Formula, Case, Theory, Remark, Result
Si2H6 adsorbed on Mo(110) precovered with 4.5 N(CH3)2 per nm², 1.12 nm² cell, rev-vdW-DF2, this method missed its lab check on clean surfaces; it may split as it lands, adsorption energy (negative if bound) -0.32 eV
cyclo[CH2CH2CH2CHCH] adsorbed on Mo/Si-terminated tetragonal MoSi2(110), -, RPBE//rev-vdW-DF2, the same calculation in rev-vdW-DF2 missed its lab check, adsorption energy (negative if bound) 0.13 eV; formation energy (against CH4(g) and H2(g)) 5.50 eV
"SiMe3(NMe2) adsorbed on fluorinated monoclinic ZrO2(-111), with 18.0 F per nm²", "coverage 0.75 × 10¹⁴ cm⁻², molecular state", HSE06-D3//r²SCAN+rVV10, "not checked against measurements; the surface is metastable, as it has a lower form; a bond of the surface opens", adsorption energy (negative if bound) -0.82 eV
AlMe2Cl adsorbed on bare IrO2(110), "coverage 0.83 per nm², intact", vdW-DF2, "the same calculation in r2SCAN+rVV10 missed its lab check; the thin slab distorts; counts from the monomer, though the vapour can be largely dimers; at best metastable, as a reacted form is lower in r2SCAN+rVV10", adsorption energy (negative if bound) -2.80 eV
"H2 adsorbed on dried amorphous SiO2, with strained, exposed Si and 1.4 free OH per nm²", "coverage 0.69 per nm², intact", r²SCAN+rVV10, "this method missed its lab check; one small patch, and a learned potential made the glass; the surface is metastable, as it has a lower form", adsorption energy (negative if bound) -0.10 eV
Si(CH3)3(N(C(CH3)(NCH3))(CH3)) adsorbed on Co(0001), -, optB88-vdW//rev-vdW-DF2, the same calculation in rev-vdW-DF2 missed its lab check, "adsorption energy (negative if bound) -1.43 eV; formation energy (against CH4(g), NH3(g), SiH4(g) and H2(g)) 3.39 eV"
HF/Si(100)-(2×1)-Cl (one Cl bonded to each dimer atom), "coverage 0.85 × 10¹⁴ cm⁻², molecular state", RPA+rSE@PBEsol//r²SCAN+rVV10, not checked against measurements, adsorption energy (negative if bound) -0.28 eV
"trimethyl(pyrrolidino)silane adsorbed on diamond(100)-(2×1), with one H on each dimer atom", "coverage 0.99 per nm², intact", r²SCAN+rVV10, not checked against measurements, adsorption energy (negative if bound) -0.63 eV